First-principles data

- fluorinated wurtzite ZnO(10-10), with 11.9 F per nm², surface Zn atom (bonded to 2 F and O, and to Cl of the adsorbate; 1.4 Å below the adsorbate-free surface's top heavy atom) beside reacted HfCl4 (split into Cl3Hf (on F, O and Zn) and Cl (on Zn)), coverage 0.75 per nm²: r²SCAN+rVV10 (remark: the surface is metastable, as it has a lower form; other products may be lower) shortest bond length Zn-F 1.87 Å, longest bond length Zn-F 2.06 Å, bond length Zn-O 1.92 Å, bond length Zn-Cl (to the adsorbate) 2.49 Å